melt-quenched amorphous InGaZnO<sub>4</sub> (quench rate 270 K/ps), O atom (neighbours Zn at 2.00 Å (which has 4 O), Zn at 2.00 Å (4 O), In at 2.11 Å (4 O), In at 2.16 Å (5 O); 2.52 Å from the defect) at an O vacancy holding one H (charge +1; as H on metal; the missing O was bonded to 1 In, 1 Ga and 1 Zn; nearest metals Ga at 2.0 Å, In at 2.1 Å, Zn at 2.7 Å, In at 3.1 Å and Ga at 3.4 Å)
functional: r²SCAN ΔSCF
remark: not checked against measurements; a learned potential made the glass; without the cell's charged background, about 0.2 eV higher per unit of positive charge
XPS chemical shift ΔE<sub>b</sub> of the O 1s level relative to its mean in the defect-free film: 0.49 eV

o-Hf<sub>0.5</sub>Zr<sub>0.5</sub>O<sub>2</sub>(100)/a-SiO<sub>2</sub> heterostructure, O atom (bonded to 2 Hf at 2.11 to 2.27 Å and 2 Zr at 2.15 to 2.22 Å; 2.5 Å from the defect's centre; 5.0 Å into the orthorhombic Hf0.5Zr0.5O2 from the interface) at an O vacancy (charge 0; 5.7 Å into the orthorhombic Hf0.5Zr0.5O2 from the interface) in a stack
functional: HSE06 ΔSCF
remark: atoms' shifts narrowly missed their lab check; one small model of the interface; the alloy is an ordered stand-in
core-level O 1s binding-energy shift (relative to the mean line inside the orthorhombic Hf0.5Zr0.5O2 without the defect): 0.13 eV

monoclinic HfO<sub>2</sub>, Se<sub>O</sub> defect, charge 0, on the O site with 3 Hf at 2.04 to 2.14 Å, atom: O with 4 Hf at 2.06 to 2.26 Å, 4.3 Å from the defect
functional: r²SCAN ΔSCF
remark: such values missed their lab check
O 1s binding energy shift with respect to the corresponding site in the pristine bulk: 0.34 eV
O 1s core-level binding energy shift relative to the average over O sites in the perfect crystal: 0.58 eV
initial-state component of the oxygen 1s XPS chemical shift, referenced to the same crystallographic site in the defect-free host: 0.30 eV
core-hole screening component of the oxygen 1s XPS chemical shift vs. the same crystallographic site in the defect-free crystal: 0.04 eV

amorphous Al2O3 on amorphous InGa3Zn2O8, O atom (bonded to 3 Al at 1.78 to 1.95 Å and 1 Zn at 2.01 Å; 1.1 Å into the amorphous Al2O3 from the interface) in a stack
functional: HSE06 ΔSCF
remark: atoms' shifts narrowly missed their lab check; one small model of the interface; includes this model's interface dipole
O 1s CLS vs. mean BE inside a-InGa<sub>3</sub>Zn<sub>2</sub>O<sub>8</sub>: 0.61 eV

non-crystalline In–Ga–Zn oxide with [In]:[Ga]:[Zn] = 10:1:1, O atom (neighbours In at 2.07 Å (which has 5 O), In at 2.12 Å (5 O), In at 2.16 Å (5 O); 2.6 Å from the defect) at an O vacancy (charge +2; the missing O was bonded to 3 In and 1 Zn; nearest metals Zn at 2.3 Å, In at 2.3 Å, In at 2.4 Å, In at 2.7 Å and Zn at 3.1 Å)
functional: r²SCAN ΔSCF
remark: not checked against measurements; a learned potential made the glass; without the cell's charged background, about 0.2 eV higher per unit of positive charge
XPS chemical shift ΔE<sub>b</sub> of the O 1s level relative to its mean in the defect-free film: 0.37 eV

(001)-oriented monoclinic HfO<sub>2</sub> on amorphous SiO<sub>2</sub>, O atom (bonded to 1 Si at 1.59 Å and 1 Hf at 2.01 Å with an angle of 142°; 1.3 Å from the defect's centre; 0.4 Å into the amorphous SiO2 from the interface) at an O vacancy (charge +2; 0.2 Å into the monoclinic HfO2 from the interface) in a stack
functional: r²SCAN ΔSCF on HSE06 geometries
remark: atoms' shifts narrowly missed their lab check; one small model of the interface; includes a wider rearrangement of the stack; atoms move off their sites; the defect has rebonded away from its first site; not converged with the cell's size; includes this model's interface dipole
O 1s XPS peak shift on the binding-energy scale, measured from the mean position inside the defect-free monoclinic-phase HfO<sub>2</sub>: 0.90 eV

non-crystalline In–Ga–Zn oxide with [In]:[Ga]:[Zn] = 3:1:2, O atom (neighbours Ga at 1.85 Å (which has 4 O), In at 2.11 Å (5 O), In at 2.13 Å (6 O)), pristine structure from quench run 4
functional: LAK ΔSCF on r²SCAN geometries
remark: not checked against measurements; a learned potential made the glass
XPS chemical shift ΔE<sub>b</sub> of the O 1s level relative to its mean in the defect-free film: -0.17 eV

non-crystalline In–Ga–Zn oxide with [In]:[Ga]:[Zn] = 1:1:4, O atom (neighbours Zn at 1.93 Å (which has 4 O), Zn at 1.95 Å (4 O), Zn at 1.99 Å (4 O), Zn at 2.03 Å (3 O); 2.96 Å from the defect) at an O vacancy (charge 0; the missing O was bonded to 1 In, 1 Ga and 1 Zn; nearest metals In at 1.1 Å, Zn at 1.8 Å, Ga at 2.9 Å, Zn at 3.1 Å and Zn at 3.3 Å)
functional: r²SCAN ΔSCF
remark: not checked against measurements; a learned potential made the glass
XPS chemical shift ΔE<sub>b</sub> of the O 1s level relative to its mean in the defect-free film: 0.16 eV

non-crystalline In–Ga–Zn oxide with [In]:[Ga]:[Zn] = 1:1:2, O atom (of a hydroxyl; neighbours Ga at 1.85 Å (which has 4 O), In at 2.16 Å (5 O); H at 0.990 Å; 0.99 Å from the defect) at interstitial H (charge +1; as a hydroxyl; nearest metals Ga at 2.4 Å, Ga at 2.6 Å, In at 2.8 Å, Zn at 3.1 Å and In at 3.3 Å)
functional: HSE06 ΔSCF on r²SCAN geometries
remark: a learned potential made the glass; without the cell's charged background, about 0.2 eV higher per unit of positive charge
XPS chemical shift ΔE<sub>b</sub> of the O 1s level relative to its mean in the defect-free film: 1.69 eV

amorphous Al<sub>2</sub>O<sub>3</sub> with 7.2 OH groups/nm², O atom (bonded to H and C; accepting an H bond from O, donating an H bond to O) of intact adsorbed tBuCOOH, 0.90 nm⁻² coverage
functional: HSE06 ΔSCF on r²SCAN+rVV10 geometries
remark: not checked against measurements; one small patch, and a learned potential made the glass; the surface is metastable, as it has a lower form
core-level O 1s binding-energy shift (relative to O bonded to H and C in gaseous tBuCOOH): -0.66 eV

amorphous In-Ga-Zn oxide (In:Ga:Zn = 4:2:3), O atom (neighbours Ga at 1.87 Å (which has 4 O), In at 2.13 Å (4 O), In at 2.16 Å (5 O); 2.76 Å from the defect) at an O vacancy (charge 0; the missing O was bonded to 1 In, 1 Ga and 2 Zn; nearest metals Ga at 1.7 Å, Zn at 1.9 Å, Zn at 2.0 Å, In at 2.9 Å and Ga at 3.2 Å)
functional: r²SCAN ΔSCF
remark: not checked against measurements; a learned potential made the glass
XPS chemical shift ΔE<sub>b</sub> of the O 1s level relative to its mean in the defect-free film: -0.15 eV

amorphous SiO<sub>2</sub> after drying, with 1.4 free OH/nm² and exposed, strained Si centers, O atom (bonded to C, and to Si of the surface) of intact adsorbed HCOOH, 0.69 nm⁻² coverage
functional: HSE06 ΔSCF on r²SCAN+rVV10 geometries
remark: not checked against measurements; one small patch, and a learned potential made the glass; the surface is metastable, as it has a lower form; at best metastable, as a reacted form is lower; less sure, as electrons probably drifted into a level that the hole pulls down
O 1s BE shift (reference: O attached to C in HCOOH vapor): 2.15 eV

non-crystalline In–Ga–Zn oxide with [In]:[Ga]:[Zn] = 1:2:1, O atom (neighbours Ga at 1.88 Å (which has 4 O), Zn at 2.03 Å (4 O), Zn at 2.05 Å (4 O); 3.58 Å from the defect) at an O vacancy (charge +2; the missing O was bonded to 1 In and 2 Ga; nearest metals In at 1.8 Å, Ga at 2.1 Å, Ga at 2.9 Å, Zn at 3.2 Å and Ga at 3.3 Å)
functional: HSE06 ΔSCF on r²SCAN geometries
remark: not checked against measurements; a learned potential made the glass; without the cell's charged background, about 0.2 eV higher per unit of positive charge
XPS chemical shift ΔE<sub>b</sub> of the O 1s level relative to its mean in the defect-free film: 0.53 eV

HfZrO4 [Pc], W on Hf's site next to a vacancy of Zr, polar orthorhombic phase, Hf and Zr in alternate (001) planes, charge -2, atom: O with 1 W at 1.83 Å, 1 Hf at 2.34 Å and 1 Zr at 2.39 Å, 1.8 Å from the defect
functional: HSE06 ΔSCF on r²SCAN geometries
remark: such values missed their lab check
O 1s binding energy shift with respect to the corresponding site in the pristine bulk: 0.82 eV
O 1s core-level binding energy shift relative to the average over O sites in the perfect crystal: 0.58 eV

non-crystalline In–Ga–Zn oxide with [In]:[Ga]:[Zn] = 4:1:1, O atom (neighbours In at 2.10 Å (which has 5 O), In at 2.12 Å (5 O), In at 2.12 Å (5 O), In at 2.52 Å (6 O); 2.74 Å from the defect) at an O vacancy (charge +2; the missing O was bonded to 3 In and 1 Zn; nearest metals In at 2.3 Å, In at 2.4 Å, In at 2.4 Å, Zn at 2.7 Å and Ga at 3.6 Å)
functional: LAK ΔSCF on r²SCAN geometries
remark: not checked against measurements; a learned potential made the glass; includes a lasting rearrangement of the glass; without the cell's charged background, about 0.2 eV higher per unit of positive charge
XPS chemical shift ΔE<sub>b</sub> of the O 1s level relative to its mean in the defect-free film: 0.18 eV

structural model 2 of SiO<sub>2</sub> on (001)-oriented Si, O atom (bonded to 2 Si at 1.61 to 1.62 Å with an angle of 135°; 3.0 Å from the defect's centre; 3.1 Å into the amorphous SiO2 from the interface) at an O vacancy with added 2 F (charge 0; 0.4 Å into the amorphous SiO2 from the interface) in a stack
functional: HSE06 ΔSCF
remark: atoms' shifts narrowly missed their lab check; one small model of the interface
ΔBE(O 1s) vs. the interior mean of defect-free amorphous SiO<sub>2</sub>: 0.18 eV